DFT results

Q: What does HSE06+D3(BJ) give for a two-dimensional (2D) nanosheet of Nb$_3$SBr$_7$ (space group P3m1, No. 156) (3-layer stack) (remark: doubtful: the run may have ended in a false, metastable or unconverged electronic or spin state)?
A: The E$_{vac}$ − E$_{CBM}$ is 6.34 eV.

Task: estimate the r2SCAN result for a (010)-oriented ordered In$_{0.6}$Ga$_{0.4}$P$_{0.2}$As$_{0.8}$ surface (space group Cm, No. 8) (film thickness 8.3 Å).
Answer: E$_{vac}$ − E$_{CBM}$ 3.81 eV

Q: What does PBEsol give for a (100)-oriented BaLaNiRuO$_6$ surface (space group I-4, No. 82) (film thickness 5.5 Å)?
A: The E$_{vac}$ − E$_{CBM}$ is 4.04 eV.

Q: What does rVV10 give for a sheet of AuInTe2 (space group Pccm) (2 layers)?
A: The E$_{vac}$ − E$_{CBM}$ is 4.56 eV.

Q: What does HSE12s give for the (11-20) surface of Li2TiN2 (space group P-3m1) (6.1 Å film)?
A: The E$_{vac}$ − E$_{CBM}$ is 1.62 eV.

Q: What does HSE06 give for the (010) surface of BaMgF4 (space group Cmcm) (7.2 Å film)?
A: The E$_{vac}$ − E$_{CBM}$ is 1.09 eV.

Q: What does HSEsol give for the (100) surface of Cs2AuH5 (space group I4mm) (6.2 Å film)?
A: The E$_{vac}$ − E$_{CBM}$ is 1.00 eV.

Q: What does HSEsol give for P substituting for Se (site 1 of 2) in a sheet of ZrSe2I2 (1 in 12)?
A: The E$_{vac}$ − E$_{CBM}$ is 4.86 eV.

Q: What does PBEsol give for a (110)-oriented TiPtO$_4$ surface (space group I4$_1$md, No. 109) (film thickness 13.8 Å)?
A: The E$_{vac}$ − E$_{CBM}$ is 6.54 eV.

Q: What does HSE06 give for the (11-20) surface of K4BeP2 (space group R-3m) (13.8 Å film)?
A: The E$_{vac}$ − E$_{CBM}$ is 1.94 eV.

Q: What does TASK give for a (10-10)-oriented Sr$_2$MgS$_3$ surface (space group P-3m1, No. 164) (film thickness 3.5 Å)?
A: The E$_{vac}$ − E$_{CBM}$ is 0.95 eV.

Q: What does EV93 give for a (11-20)-oriented ordered Hg$_{0.5}$Zn$_{0.5}$Se$_{0.25}$Te$_{0.75}$ surface (space group P3m1, No. 156) (film thickness 10.9 Å)?
A: The E$_{vac}$ − E$_{CBM}$ is 3.75 eV.